First-principles data

Task: estimate the rev-vdW-DF2 result for the band of the bend of CH bonded to two C and Hf (the 7th highest in wavenumber of 8 such; one mode per cell) at the reacting site after the step O-H* + Hf(MeCp)2Me(OMe) → O-Hf(MeCp)2(OMe)* + CH4 on hydroxylated α-Al2O3(0001), with 15.3 bridging OH per nm² (1.4 nm² cell) (remark: such values missed their lab check in r2SCAN+rVV10; the product may have lower forms).
Answer: harmonic frequency ω 806 cm-1